DFT results

r2SCAN+rVV10 predicts that a surface Ru atom (bonded to H and 9 Ru; 1.2 Å below the adsorbate-free surface's top heavy atom) beside intact adsorbed 2,2,6,6-tetramethyl-3,5-heptanedione (enol) on Ru(0001)-(2×2) with 0.25 ML of O in hcp sites (0.57 nm⁻² coverage) has a Ru-H bond distance of 2.04 angstrom, a minimum bond distance r$_{min}$(Ru–Ru) of 2.56 angstrom and a d$_{max}$(Ru–Ru) of 2.73 angstrom.